Calculated properties

- La3N2 (R-3m): LDA (remark: without LO-TO splitting) highest phonon wavenumber at q = 0 (without LO–TO splitting) 358 cm^-1
- Ta2TiMoP4 (Pmm2): PBEsol (remark: without LO-TO splitting) highest phonon wavenumber at q = 0 (without LO–TO splitting) 399 cm^-1
- Bi4Te3S3 (Pmn21): PET-OMAD-S+D3(BJ) (machine-learned potential) (remark: without LO-TO splitting) highest phonon wavenumber at q = 0 (without LO–TO splitting) 255 cm^-1
- CdI2-type SnSe2: HSE06+D3 (remark: without LO-TO splitting) highest phonon wavenumber at q = 0 (without LO–TO splitting) 259 cm^-1
- TaN (P-62m), +0.8% biaxial strain in the (0001) plane: HSE06 (remark: without LO-TO splitting) highest phonon wavenumber at q = 0 (without LO–TO splitting) 693 cm^-1
- ordered InAs0.8Sb0.2 (I-4m2), +2.4% strain along [001], no Poisson relaxation: PBEsol (remark: without LO-TO splitting) highest phonon wavenumber at q = 0 (without LO–TO splitting) 212 cm^-1
- Ti2Co (I4/mmm), under 8 GPa: HISS (remark: without LO-TO splitting) highest phonon wavenumber at q = 0 (without LO–TO splitting) 372 cm^-1
- BeZn3Te4 (R3m): MACE-MPA-0+D3(BJ) (machine-learned potential) (remark: without LO-TO splitting) highest phonon wavenumber at q = 0 (without LO–TO splitting) 486 cm^-1
- CaI2 (P-62m): r2SCAN (remark: without LO-TO splitting) highest phonon wavenumber at q = 0 (without LO–TO splitting) 137 cm^-1
- ordered Na0.5Li0.5BeAs (P-3m1): r2SCAN (remark: without LO-TO splitting) highest phonon wavenumber at q = 0 (without LO–TO splitting) 599 cm^-1
- K2Li4BiSb (Pmm2), -1.5% [001] uniaxial strain: MACE-MPA-0 (machine-learned potential) (remark: without LO-TO splitting) highest phonon wavenumber at q = 0 (without LO–TO splitting) 375 cm^-1
- ScPtAg (I4mm): PET-OMat-S (machine-learned potential) (remark: without LO-TO splitting) highest phonon wavenumber at q = 0 (without LO–TO splitting) 224 cm^-1
- KYS2 (P63/mmc): r2SCAN (remark: without LO-TO splitting) highest phonon wavenumber at q = 0 (without LO–TO splitting) 317 cm^-1
- HfVC (Fmmm): PET-OMat-S (machine-learned potential) (remark: without LO-TO splitting) highest phonon wavenumber at q = 0 (without LO–TO splitting) 550 cm^-1
- Sc4As3S (Cmmm), on the lattice of Sc4As3Se: PBEsol (remark: without LO-TO splitting) highest phonon wavenumber at q = 0 (without LO–TO splitting) 275 cm^-1
- Li3Ga (Fm-3m), (110) biaxial strain, ε∥ = -3.6%, ε⊥ = 0: HSEsol (remark: without LO-TO splitting) highest phonon wavenumber at q = 0 (without LO–TO splitting) 442 cm^-1
- Pb7S5Se2 (R3m): PBEsol (remark: without LO-TO splitting) highest phonon wavenumber at q = 0 (without LO–TO splitting) 248 cm^-1
- SnCl3 (C2/m), under 8 GPa: LDA (remark: doubtful: the cells may differ in a second way, such as a distortion that only some of them made, so their differences needn't come from the stated change; without LO-TO splitting) highest phonon wavenumber at q = 0 (without LO–TO splitting) 373 cm^-1
- Cu2SnSSe2 (Cmc21): r2SCAN (remark: without LO-TO splitting) highest phonon wavenumber at q = 0 (without LO–TO splitting) 285 cm^-1
- Mg2Pd3Sb (P-3m1), (0001)-plane biaxial strain: -2.4%: PET-MAD-S 1.6 (machine-learned potential) (remark: without LO-TO splitting) highest phonon wavenumber at q = 0 (without LO–TO splitting) 275 cm^-1
- BaSrCa2As2O (I4mm): PBEsol (remark: doubtful: two programs disagree under PBEsol; without LO-TO splitting) highest phonon wavenumber at q = 0 (without LO–TO splitting) 347 cm^-1
- Rb2SBr4 (I4/mmm): r2SCAN (remark: without LO-TO splitting) highest phonon wavenumber at q = 0 (without LO–TO splitting) 215 cm^-1
- Hf2MnRh (P4/mmm), +1.6% [110] uniaxial strain: r2SCAN (remark: without LO-TO splitting) highest phonon wavenumber at q = 0 (without LO–TO splitting) 246 cm^-1
- BaCu4As2 (Cmmm), on the lattice of BaCu4P2: PBEsol (remark: without LO-TO splitting) highest phonon wavenumber at q = 0 (without LO–TO splitting) 276 cm^-1
- BaZnGa (P-6m2): vdW-DF3-opt1 (remark: without LO-TO splitting) highest phonon wavenumber at q = 0 (without LO–TO splitting) 183 cm^-1
- Rb2Hg2TeSe (C2/m): r2SCAN (remark: without LO-TO splitting) highest phonon wavenumber at q = 0 (without LO–TO splitting) 241 cm^-1
- VRh (Cmmm): vdW-DF2 (remark: without LO-TO splitting) highest phonon wavenumber at q = 0 (without LO–TO splitting) 284 cm^-1
- HfAg5 (P4/mmm), (001) biaxial strain, ε∥ = +2%, ε⊥ = 0: PBEsol (remark: without LO-TO splitting) highest phonon wavenumber at q = 0 (without LO–TO splitting) 159 cm^-1
- Ga6PAs4Sb (P3m1): r2SCAN (remark: without LO-TO splitting) highest phonon wavenumber at q = 0 (without LO–TO splitting) 355 cm^-1
- thortveitite (Sc2Si2O7) (C2/m), (001)-plane biaxial strain: +2.4%: PBEsol (remark: without LO-TO splitting) highest phonon wavenumber at q = 0 (without LO–TO splitting) 1099 cm^-1
- Ruddlesden-Popper Ba2SnO4 (I4/mmm): optB88-vdW (remark: without LO-TO splitting) highest phonon wavenumber at q = 0 (without LO–TO splitting) 590 cm^-1
- BaZn2Al2 (P4/mmm): MACE-MPA-0 (machine-learned potential) (remark: without LO-TO splitting) highest phonon wavenumber at q = 0 (without LO–TO splitting) 215 cm^-1